{"formula": "Mn3Fe5", "sg": "Cmmm, #65", "xc": "r²SCAN", "hyperbolic bandwidth [eV]": 0.00, "mean imaginary part of the interband dielectric function from 800 to 2500 nm": 49}